Computed values

At the optB88-vdW//r2SCAN+rVV10 level, the reaction O-[C3H9Si]* + AlMe3 → O-AlMe2* + [C3H9Si]Me (AlMe3 = trimethylaluminium) at a full inhibitor layer of (dimethylamino)trimethylsilane (bound by SiMe3(NMe2) + H* → SiC3H9* + C2H7N; 2.8 per nm²), less one molecule per cell, on a-SiO2 with a surface OH coverage of 4.1 per nm² (A = 1.45 nm² per cell) (remark: not checked against measurements; one patch of a glass that a learned potential made; the slab has a lower form) shows an apparent barrier (transition state vs. separated reactants) of 1.15 eV, an activation energy Ea referenced to the adsorbed state of 2.14 eV, a ΔE_rxn (separated reactants → adsorbed products) of -1.31 eV and a net reaction energy with reactants and products at infinite separation of -0.70 eV.